According to DFT (r2SCAN), La2Nb3Si4 (P21/c) has a permittivity at 633 nm (ε1) of 5.7 and a permittivity at 633 nm (ε2) of 19.